Computed values

reactant complex of the gas-phase insertion Mo((CH3)3CN)2Cl2 + SiF2 → Mo((CH3)3CN)2(SiClF2)Cl, singlet spin state / PW6B95-D3(BJ)//ωB97X-D3(BJ) (remark: not checked against measurements) / H_rel (298 K, separated reactants as zero) -31.6 kJ/mol
tantalum nitride (Ta2N) (P-31m, trigonal), diffusion of interstitial cadmium / r²SCAN (remark: not checked against measurements) / E_m in the (001) plane 1.40 eV / E_m (3D) 3.12 eV / solution energy at the highest saddle point, relative to bulk Cd 10.33 eV
hydroxylated monoclinic ZrO2(-111), with 4.5 bridging OH per nm², surface Zr atom (bonded to 6 O, and to Br of the adsorbate; 1.5 Å below the adsorbate-free surface's top heavy atom; one of 2 alike) beside the adsorbed product of the step O-H* + ZrBr4 → O-ZrBr3* + HBr, coverage 0.75 per nm² / r2SCAN on r2SCAN+rVV10 geometries (remark: the product may have lower forms) / Zr Bader charge (ground state) 2.63 e / atoms-in-molecules (AIM) charge on Zr with the core vacancy present and its charge counted 2.67 e / max–min spread in initial-state Zr 3d5/2 chemical shifts among like atoms 0.28 eV
the reaction Rh(C2H4)2(Cp)* + H* → Rh(C2H4)2* + CpH* on Rh(111) precovered with 12.7 H per nm², 1.57 nm² cell / harmonic transition-state theory on rev-vdW-DF2 (remark: this method missed its lab check on clean surfaces' barriers; the barrier may be too high, as the path starts above the reactants' lowest state; only an estimate, as no saddle converged; may be too fast, as any rise to the separated fragments isn't counted) / log10 of the site-normalized forward rate constant in s⁻¹ at unit coverages, 200 °C -9.0 / log10 of the site-normalized forward rate constant in s⁻¹ at unit coverages, 300 °C -5.1 / log10 of the site-normalized forward rate constant in s⁻¹ at unit coverages, 400 °C -2.4
adsorbate-free Ge(100) reconstructed p(2×2) with buckled dimers, reaction SiH3(NiPr2) → SiH3* + NiPr2* (dissociative adsorption), periodic surface cell, 1.28 nm² / transition-state theory on HSE06-D3(BJ)//r2SCAN+rVV10 (remark: r2SCAN+rVV10 missed its lab check on barriers) / log10 of the surface reaction rate constant in s⁻¹, starting from the adsorbed state, at 100 °C 2.7 / log10 of the surface reaction rate constant in s⁻¹, starting from the adsorbed state, at 200 °C 4.7 / log10 of the surface reaction rate constant in s⁻¹, starting from the adsorbed state, at 300 °C 6.1 / log10 of the surface reaction rate constant in s⁻¹, starting from the adsorbed state, at 400 °C 7.0
the reaction H2O* + I* → HI* + OH* on Co/Si-terminated CoSi2(110) / optB88-vdW//rev-vdW-DF2 (remark: not checked against measurements) / energy change of the surface reaction, each species adsorbed on its own 0.40 eV
GaN(0001) with OH on three of every four top Ga atoms and H2O on the fourth, with adsorbed SiH2I2, intact molecule, surface coverage 0.95 nm^-2 / RPBE-D3//r2SCAN+rVV10 (remark: not checked against measurements; the slab has an unscreened polarization field; the surface is metastable, as it has a lower form; at best metastable, as a reacted form is lower in r2SCAN+rVV10; a bond of the surface opens) / E_ad (negative values indicate attraction to the surface) -0.39 eV
rutile TiO2 with 2 Sc for Ti and 1 O vacancy in 24 formula units, lowest arrangement found, stress-free, space group P1, the ideal rutile cell's axes a ≤ b / r2SCAN+rVV10 (remark: not checked against measurements) / lattice parameter a 4.601 angstrom / cell parameter along the b axis 4.602 angstrom / cell length c 2.984 angstrom / volume per f.u. 31.58 Å^3 / largest departure of a unit-cell angle from 90° 1.1 deg
GaP (F-43m) at a substitutional Te doping level of 7.7×10²⁰ cm⁻³ (P-site dopant fraction x = 3.12%), regularly spaced neutral dopants, constrained to the pristine r2SCAN cell, no SO coupling / LAK on r2SCAN geometries (remark: the same calculation in HSE06 missed its lab check) / calculated change in E_g on adding as many electrons to the undoped host in jellium 0.000 eV
fully NH-covered TiN(111), with NH on the N sites that continue the bulk lattice, Hf atom (bonded to 4 Cl, and to 2 N of the surface) of intact adsorbed HfCl4, coverage 1.08 × 10¹⁴ cm⁻² / r2SCAN on r2SCAN+rVV10 geometries (remark: an idealized termination) / Hf Bader charge (ground state) 2.42 e / atoms-in-molecules (AIM) charge on Hf with the core vacancy present and its charge counted 2.29 e / Bader electrons gained by the adsorbate upon core-hole creation (overestimates the charge transfer) 0.81
AlN(0001) with Al on-top site coverages θ(NH2) = 0.75 and θ(NH3) = 0.25, band of the wag of NH2 bonded to Al (mixed with the torsion of NH3 bonded to Al; torsion of NH2 bonded to Al; the 4th highest in wavenumber of 4 such; 2 modes per cell), supercell cross-section 1.0 nm² / rev-vdW-DF2 (remark: the slab has an unscreened polarization field) / harmonic band position averaged over modes with intensities as weights 559 1/cm
rutile (TiO2), point defect Tc_Ti, charge +1, spin 1, about C2 symmetry, nucleus: Ti with 6 O at 1.91 to 2.07 Å, 3.63 Å from the atom with the most spin, mean of 2 alike / HSE06 (remark: hardly checked against measurements for such a metal) / ⁴⁷Ti isotropic hyperfine coupling constant -1.68 MHz / ⁴⁷Ti anisotropic hyperfine coupling b (A∥ = a + 2b) -0.28 MHz
the reaction Ir(hfac)(CO)2* → Ir(hfac)(CO)* + CO* on Ir(111) precovered with 5.0 O per nm², 1.61 nm² cell, hfac: hexafluoroacetylacetonate / harmonic transition-state theory on RPBE//rev-vdW-DF2 (remark: may be too fast, as any rise to the separated fragments isn't counted) / log₁₀ of the forward rate constant k_f (s⁻¹) at 200 °C 9.2 / log₁₀ of the forward rate constant k_f (s⁻¹) at 300 °C 9.9 / log₁₀ of the forward rate constant k_f (s⁻¹) at 400 °C 10.3 / log10 of the reactive sticking coefficient at 300 °C, neglecting site blocking by the layer -8.1
gas-phase reaction of RhH(PF3)3 with H2 giving the oxidative-addition product RhH3(PF3)3 / ωB97M-V//ωB97X-D3(BJ) (remark: this method missed its lab check on transition metals' reaction enthalpies) / enthalpy change from reactants to products at 298 K -48.5 kJ/mol / reaction Gibbs free energy (T = 100 °C, p = 1 bar) -0.3 kJ/mol / reaction Gibbs free energy (T = 200 °C, p = 1 bar) 12.9 kJ/mol / reaction Gibbs free energy (T = 300 °C, p = 1 bar) 26.2 kJ/mol / reaction Gibbs free energy (T = 400 °C, p = 1 bar) 39.4 kJ/mol
gaseous TaF5(CO), name: carbonylpentafluorotantalum / binary-encounter-Bethe (BEB) theory on Hartree-Fock orbitals with an ωB97M-V threshold (remark: not checked against measurements; its ionization threshold is unsure) / electron-impact ionisation rate coefficient for Maxwellian electrons at kT = 2 eV 9.4e-18 m³/s / electron-impact ionisation rate coefficient for Maxwellian electrons at kT = 3 eV 2.2e-16 m³/s / electron-impact ionisation rate coefficient for Maxwellian electrons at kT = 5 eV 3.3e-15 m³/s
wurtzite Al0.67Sc0.33N with Mg on 4.17% of the cation sites and Ti on 4.17% of the cation sites, stress-free, one quasi-random Al28Sc16Ti2Mg2N48 cell, uniform polarization reversal through the layered hexagonal structure / r2SCAN+rVV10 / mean anion–cation relative displacement 1.018 angstrom / effective anion charge averaged over the switching path -3.05 e